periclase (MgO), B_Mg-N_O, charge +1, spin 1/2, about Cs symmetry, nucleus: O with 6 Mg at 2.08 to 2.18 Å, 2.93 Å from the atom with the most spin, mean of 2 alike | HSE06 (remark: this charge is never the stable one) | net p spin on the atom (in its PAW sphere) 0.040 electrons
monoclinic HfO2, W_Hf-H_i, charge -1, spin 1, about C1 symmetry, nucleus: O with 2 Hf at 2.02 to 2.10 Å, 1 W at 2.04 Å and 1 H at 2.13 Å, 2.04 Å from the atom with the most spin | HSE06 | net p spin on the atom (in its PAW sphere) 0.011 electrons
ordered Hf0.5Zr0.5O2 (Pc), Cr_Hf, polar orthorhombic phase, Hf and Zr in alternate (001) planes, charge 0, spin 1, about C1 symmetry, nucleus: O with 1 Cr at 2.12 Å, 2 Zr at 2.14 to 2.34 Å and 1 Hf at 2.25 Å, 2.12 Å from the atom with the most spin | HSE06 | net p spin on the atom (in its PAW sphere) -0.006 electrons
corundum (Al2O3), Zn_Al-Zn_Al, charge 0, spin 1, about Ci symmetry, nucleus: O with 3 Al at 1.83 to 1.97 Å and 1 Zn at 2.10 Å, 2.61 Å from the atom with the most spin, mean of 2 alike | HSE06 (remark: HSE06, which gave the structure, may spread the hole too far) | net p spin on the atom (in its PAW sphere) 0.029 electrons
h-BN (P63/mmc), Al_B-Be_B, at the measured lattice, charge 0, spin 1/2, about C1 symmetry, nucleus: N with 2 B at 1.42 Å and 1 Al at 1.77 Å, 2.7 Å from the atom with the most spin | HSE06 | net p spin on the atom (in its PAW sphere) 0.040 electrons
β-Ga2O3 (C2/m), Fe on Ga's site next to Zr on Ga's site, charge +1, spin 5/2, on the Ga site with 6 O at a mean 2.00 Å and the Ga site with 6 O at a mean 2.00 Å, about C1 symmetry, nucleus: O with 3 Ga at 1.87 to 2.09 Å and 1 Fe at 2.05 Å, 2.05 Å from the atom with the most spin | HSE06 | net p spin on the atom (in its PAW sphere) 0.072 electrons
monoclinic ZrO2 (P21/c), N on O's site next to Y on Zr's site, charge +3, spin 1/2, on the O site with 3 Zr at a mean 2.09 Å, about C1 symmetry, nucleus: O with 4 Zr at 2.13 to 2.27 Å, 2.56 Å from the atom with the most spin | HSE06 | net p spin on the atom (in its PAW sphere) 0.014 electrons
cubic Y2O3 (Ia-3), Ge on Y's site next to N on O's site, charge +1, spin 1/2, on the Y site with 6 O at a mean 2.28 Å, about C1 symmetry, nucleus: O with 1 Ge at 1.83 Å and 3 Y at 2.38 to 2.48 Å, 2.84 Å from the atom with the most spin | HSE06 | net p spin on the atom (in its PAW sphere) 0.017 electrons
α-quartz GeO2 (P3121), Mg on Ge's site, charge +1, spin 3/2, about C2 symmetry, nucleus: O with 1 Ge at 1.75 Å and 1 Mg at 1.90 Å, 3.06 Å from the atom with the most spin, mean of 2 alike | HSE06 (remark: a lower, rearranged state exists; the ground state is unsure) | net p spin on the atom (in its PAW sphere) 0.408 electrons
zircon (ZrSiO4), La_Zr-La_Zr, charge -1, spin 1/2, about Cs symmetry, nucleus: O with 1 Si at 1.60 Å, 1 Zr at 2.14 Å and 1 La at 2.53 Å, 2.44 Å from the atom with the most spin | HSE06 | net p spin on the atom (in its PAW sphere) 0.166 electrons
wurtzite AlN, Au_Al, charge +2, spin 1, about C3v symmetry, nucleus: N with 4 Al at 1.91 to 2.13 Å, 3.03 Å from the atom with the most spin | HSE06 | net p spin on the atom (in its PAW sphere) 0.018 electrons
anatase TiO2, Mg_Ti-H_i, charge 0, spin 1/2, about Cs symmetry, nucleus: Ti with 6 O at 1.84 to 2.06 Å, 2.06 Å from the atom with the most spin, the higher in isotropic coupling's size of 2 such | HSE06 (remark: this charge is never the stable one) | net p spin on the atom (in its PAW sphere) -0.003 electrons | net d spin on the atom (in its PAW sphere) -0.022 electrons
α-quartz SiO2, N_O-Li_i, charge +1, spin 1/2, about C1 symmetry, nucleus: N with 2 Si at 1.72 to 1.73 Å and 1 Li at 2.00 Å, part of the defect and with the most spin | HSE06 | net p spin on the atom (in its PAW sphere) 0.551 electrons
monoclinic indium gallium zinc oxide (InGaZnO4) (P2/m), gallium-site vanadium, Ga and Zn ordered in rows, charge 0, spin 1, about Cs symmetry, nucleus: O with 1 Ga at 1.88 Å, 1 V at 1.93 Å and 1 Zn at 2.00 Å, 1.93 Å from the atom with the most spin, mean of 2 alike | HSE06 | net p spin on the atom (in its PAW sphere) 0.002 electrons
A-type La2O3, F_O-V_O, charge -2, spin 3/2, on the O site with 6 La at a mean 2.73 Å and the O site with 4 La at a mean 2.39 Å, about Cs symmetry, nucleus: O with 4 La at 2.35 to 2.46 Å, 5.98 Å from the atom with the most spin | HSE06 (remark: the ground state is unsure) | net p spin on the atom (in its PAW sphere) 0.003 electrons
orthorhombic Si2N2O (Cmc21), Cr_Si, charge +1, spin 1/2, about C1 symmetry, nucleus: N with 1 Cr at 1.75 Å and 2 Si at 1.77 Å, 1.75 Å from the atom with the most spin | HSE06 | net p spin on the atom (in its PAW sphere) -0.081 electrons
wurtzite GaN (P63mc), Mn_Ga-V_N, charge +2, spin 3/2, about Cs symmetry, nucleus: N with 1 Mn at 1.91 Å and 3 Ga at 1.98 to 1.99 Å, 1.91 Å from the atom with the most spin | HSE06 (remark: may be spin-contaminated) | net p spin on the atom (in its PAW sphere) -0.081 electrons
β-Si3N4 (P63/m), Ag on Si's site, charge -2, spin 1/2, about Cs symmetry, nucleus: N with 2 Si at 1.66 to 1.67 Å and 1 Ag at 2.04 Å, 2.04 Å from the atom with the most spin | HSE06 | net p spin on the atom (in its PAW sphere) 0.205 electrons